Calculated properties

According to rigid-ion Morse (force field), SiGe3O8 (P-4m2) (remark: doubtful: the cell and its end members may not have kept one structure) has an E_mix (ref. SiO2 and GeO2, both Fd-3m) of 7.212 meV/atom.